Calculated properties

Q: What does r2SCAN+rVV10 on rescaled r2SCAN geometries give for interstitial He diffusion in HfN (Fm-3m, #225) (remark: not checked against measurements)?
A: The classical energy barrier to three-dimensional migration (no ZPE) is 1.13 eV and the ZPE-corrected 3D migration barrier (ZPE from r2SCAN) is 1.12 eV.

Q: What does r2SCAN-D4//ωB97X-D3(BJ) give for the gas-phase dissociative electron attachment e⁻ + PH(NEtMe)2 → PH(NEtMe) + NEtMe⁻ (remark: not checked against measurements)?
A: The 0 K thermochemical limit for the reaction is 1.99 eV.

Q: What does RPBE on rescaled r2SCAN geometries give for a freestanding [100]-oriented nanowire, 0.47 nm in diameter, of PtAl2 (Fm-3m, #225) (modeled as a periodic Al4Pt2 cell of 6 atoms) (remark: this method missed its lab check on elements' work functions)?
A: The WF is 4.21 eV.

Task: estimate the PBEsol on HSE06 geometries result for a substitutional Fe impurity at the Al site (FeAl) in wurtzite AlN (q = 0, S = 5/2, approximately C_3v symmetry).
Answer: total spin population on the Al atoms 0.19 electrons, total spin population on the Fe atoms 3.81 electrons and total spin population on the N atoms 0.99 electrons

Task: estimate the HSE06-D3//r2SCAN+rVV10 result for CoCp(CO)2 adsorbed on bare monoclinic HfO2(001) (adsorbed without dissociation, 0.95/nm²) (remark: not checked against measurements; the surface is metastable, as it has a lower form; a bond of the surface opens).
Answer: adsorbate binding energy Eb (more negative = stronger binding) -2.64 eV

Q: What does HSE06 on r2SCAN geometries give for BP (F-43m) with Ge on 1.56% of the B sites (6.7×10²⁰ cm⁻³) (periodic array of neutral dopants, at the undoped r2SCAN lattice, no spin-orbit coupling) (remark: not checked against measurements)?
A: The VBM energy of the doped crystal relative to the pristine VBM, after alignment at the host cores is -0.017 eV, the fraction of spectral weight preserved at the valence band edge is 99 %, the percentage contribution of germanium to the valence band maximum (VBM) is 0.9 %, the shift of the conduction band minimum on doping, referenced to the host atomic cores is -0.090 eV, the retained spectral weight at the conduction band minimum (CBM) is 97 % and the atom-projected weight of Ge at the conduction band edge EC is 2.9 %.

Q: What does PBE0-D3(BJ)/SMD//B3LYP-D4 give for the aqueous oxidation of the Ge-Ge bond of Ge(OH)F2-GeH3 (a cluster model of germanium) by H2O2 (3 further explicit waters, etchant at 1 mol/L, multistep oxidation) (remark: this method missed its lab check; the change with temperature is unreliable; B3LYP-D4 and ωB97M-V disagree, so the saddle may be misplaced; a lower path may exist; ωB97M-V's barriers for Ge and SiGe are far above those from measured etch rates)?
A: The common logarithm of the transition-state theory (TST) rate per bond per second in 1 molar etchant at 80 °C is -4.4.

Task: estimate the r2SCAN molecular dynamics result for one impact of a neutral 25 eV H atom on clean α-quartz SiO2(0001) closed with siloxane bridges (incident along the normal, aimed at a point 0.1 Å from the highest Si atom, on a line that passes 1.57 Å from O at the top and 1.51 Å from O 0.1 Å below the top, slab at 0 K, depths below the host's highest atom, negative above it) (remark: the pseudopotentials make the closest collision's repulsion too low; one trajectory, not a mean).
Answer: lattice kinetic energy of the slab at time 5.8 fs 2.52 eV, lattice kinetic energy of the slab at time 6.8 fs 2.33 eV, lattice kinetic energy of the slab at time 7.7 fs 2.06 eV, lattice kinetic energy of the slab at time 8.7 fs 1.75 eV and lattice kinetic energy of the slab at time 50.2 fs 1.40 eV

Q: What does binary-encounter-Bethe (BEB) theory on Hartree-Fock orbitals with an ωB97M-V threshold give for gaseous AsMe2(tBu) (name: (tert-butyl)dimethylarsine) (remark: not checked against measurements)?
A: The total electron-impact ionization cross section at 70 eV is 20.5 Å², the total electron-impact ionization cross section at 100 eV is 19.8 Å², the total electron-impact ionization cross section at 200 eV is 15.4 Å², the total electron-impact ionization cross section at 500 eV is 8.85 Å² and the total electron-impact ionization cross section at 1000 eV is 5.33 Å².

Q: What does LDA on r2SCAN+rVV10 geometries give for a wurtzite AlN (0001) slab model (space group P63mc, 7 cation layers, no substrate) (2×2 lateral cell, 3 adsorbed OH⁻ on the positive polar face and 3 H⁺ on the negative one, 1 Ga on Al sites per 33 Å² in the first cation layer of the negative face) (remark: the same calculation in r2SCAN+rVV10 missed its lab check)?
A: The Ga segregation energy relative to the film centre, negative when favourable is -0.082 eV per Ga.

Q: What does optB88-vdW//rev-vdW-DF2 give for BH3* → BH2* + H* on Ir(211) already carrying 3.7 × 10¹⁴ B adatoms/cm² (in-plane cell area 1.09 nm²) (remark: the same calculation in rev-vdW-DF2 missed its lab check on clean surfaces' barriers; no saddle was found on the path; the top lies below the separated reactants or products)?
A: The maximum energy along the proposed reaction path, relative to the gas-phase reactant is -2.68 eV.

Task: estimate the RPBE on PBEsol geometries result for Ar solute substituting for Ta at the edge dislocation with Burgers vector 1/2⟨111⟩ in Ta (Im-3m, #229) (dislocation with b = 1/2⟨111⟩ lying along ⟨112⟩ in the (110) slip plane, defect–image distance 8.0 Å along the line) (remark: the same calculation in r2SCAN missed its lab check).
Answer: segregation energy to the dislocation, sign chosen so that positive means attraction 1.24 eV

Q: What does RPBE//r2SCAN+rVV10 give for a neutral Sn atom on Ga's site in clean GaSb (110) (A = 1.58 nm² per surface cell) (remark: r2SCAN+rVV10 missed its lab check)?
A: The ΔE_seg(L6→L1, the top layer), negative for favourable segregation is -0.66 eV, the E_seg (layer 6 → layer 2), negative if favorable is -0.14 eV, the segregation energy from the sixth atomic layer to the third atomic layer, negative if favourable is -0.04 eV and the layer-6-to-layer-4 segregation energy, negative values favour segregation is 0.06 eV.

Task: estimate the LC-ωPBE-D3(BJ)/SMD//B3LYP-D4 result for Si–Si bond scission in Si(SiH3)3-SiH3 (Si cluster model) by aqueous F⁻ in the presence of NH4⁺ (3 additional explicit water molecules, 1 M preassociated etchant, direct pathway without adduct formation) (remark: this method missed its lab check; no saddle was found, so a constrained structure stands in for it).
Answer: free energy ΔG at 25 °C of the first activated complex, in which Si-F forms as Si-Si breaks, taking the separated reactants as zero 156.0 kJ mol⁻¹

Task: estimate the G0W0@ωB97X-D3(BJ)//ωB97X-D3(BJ) result for gaseous AlHI (name: hydridoiodoaluminium) (remark: not checked against measurements).
Answer: ionization energy of occupied level 1, counted from the highest, degenerate levels grouped 8.2 eV, ionization energy of occupied level 2, counted from the highest, degenerate levels grouped 10.1 eV, ionization energy of occupied level 3, counted from the highest, degenerate levels grouped 10.2 eV, ionization energy of occupied level 4, counted from the highest, degenerate levels grouped 11.1 eV, ionization energy of occupied level 5, counted from the highest, degenerate levels grouped 11.6 eV and ionization energy of occupied level 6, counted from the highest, degenerate levels grouped 13.6 eV

Q: What does DFT (LDA) give for monoclinic ZrO2 (P21/c) alloyed with Mg and Mo at 6.25% and 6.25% of the metal sites, respectively (fully relaxed Zr28Mg2Mo2O64 supercell, one special quasi-random structure) (remark: not checked against measurements)?
A: The ΔE relative to the polar Pca2_1 phase is -32.2 meV per formula unit.

Q: What does optB88-vdW//rev-vdW-DF2 give for the reaction Si3H8* → SiH3SiH2* + SiH3* on Si-terminated PtSi(011) (axes b < a < c) precovered with 6.3 Cl per nm² (1.58 nm² cell) (remark: the same calculation in rev-vdW-DF2 missed its lab check on clean surfaces' barriers; the surface itself rearranges)?
A: The reverse reaction barrier with respect to separately adsorbed products is 1.78 eV.

Task: estimate the HISS result for substitutional N on an O site near the amorphous HfO2/amorphous InGaZn4O7 interface (site with 3 Hf and 1 Zn neighbors in amorphous HfO2, 2.8 Å away from interface 2) (remark: one site in one model; includes a wider rearrangement of the stack; not converged with the cell's size; the same calculation in HSE06 missed its lab check).
Answer: E(+5/+2) − EV, with EV of amorphous InGaZn4O7 2.33 eV, E(+2/+1) − EV, with EV of amorphous InGaZn4O7 2.58 eV and E(+1/-1) − EV, with EV of amorphous InGaZn4O7 2.61 eV

Task: estimate the DFT-r2SCAN result for an O monovacancy near the interface of ZnO(11-20) capped with amorphous Al2O3 (5.6 Å from interface 2 on the ZnO side, site with 4 Zn neighbors) (remark: one site in one model; the same calculation in HSE06 missed its lab check).
Answer: +2/0 CTL relative to the ZnO VBM 0.67 eV

Task: estimate the LAK on r2SCAN geometries result for an In atom (bonded to 4 O; 2.62 Å from the defect) at interstitial H (charge +1; as a hydroxyl; nearest metals Ga at 2.5 Å, In at 2.6 Å, In at 2.7 Å, Ga at 2.9 Å and Zn at 3.0 Å) in amorphous InGaZnO_x (In/Ga/Zn molar ratio 1/1/2) (remark: such values missed their lab check, which had only other elements; a learned potential made the glass).
Answer: ¹¹⁵In quadrupolar coupling constant C_Q -261 MHz

Task: estimate the r2SCAN on r2SCAN+rVV10 geometries result for a surface Cu atom (bonded to H and 9 Cu, and to O of the adsorbate; 0.2 Å above the adsorbate-free surface's top heavy atom) beside the adsorbed product of the step OH* → O* + H* (earlier: OH is adsorbed alone) on bare Cu(111) surface (areal coverage of 1.14 per square nanometer) (remark: the product may have lower forms).
Answer: Q_Bader of Cu (ground state) 0.35 e and Bader atomic charge q(Cu) in the core-hole final state, hole charge counted 0.83 e

Task: estimate the binary-encounter-Bethe (BEB) theory on G0W0 levels//ωB97X-D3(BJ) result for gaseous W(PF3)3 (name: tris(trifluorophosphine)tungsten) (remark: not checked against measurements).
Answer: total electron-impact ionization cross section at 10 eV 0.639 Å², total electron-impact ionization cross section at 12 eV 1.60 Å², total electron-impact ionization cross section at 15 eV 3.09 Å², total electron-impact ionization cross section at 20 eV 6.82 Å², total electron-impact ionization cross section at 30 eV 14.0 Å² and total electron-impact ionization cross section at 50 eV 21.1 Å²

Task: estimate the optB88-vdW//rev-vdW-DF2 result for Ru(C2H4)F4* dissociation into RuF4* and C2H4* on the Al/Ru-terminated RuAl(110) surface (remark: this method puts whole depositions too far uphill).
Answer: reaction energy with each species adsorbed separately -0.41 eV

Task: estimate the r2SCAN+rVV10 result for the reaction Hf-O + HCl → Hf-Cl + H-O of one molecule with one Hf-O bond in amorphous HfAl2O5 (at one 2.11 Å bond picked as typical, with the attacked Hf bonded to 7 O, and the leaving O to 2 Al and 1 Hf at angles of 100° and 101° to the bond, in the product) (remark: a learned potential made the glass; other bonds change too; the molecule falls apart with no barrier; the attacked bond doesn't fully break).
Answer: distance between the attacked Hf and the leaving O 2.50 Å, distance from the molecule-derived Cl to the attacked Hf site 2.53 Å, Cl(molecule)–H(transferred) distance 2.55 Å and internuclear distance r from the migrating H to the leaving-group O 0.98 Å